DFT results

DFT-HSE06 predicts that an Y-for-Sr substitution (Y_Sr) in orthorhombic SrCuO2 (1 in 8) has a D(E) averaged from about 0.4 eV below to about 0.4 eV above E_F of 0.161 states/eV per atom.
DFT-HSE06 gives Mg substituting for In in InSnSb (space group P3m1) (1 in 9) a D(E) averaged from about 0.4 eV below to about 0.4 eV above E_F of 0.379 states/eV per atom.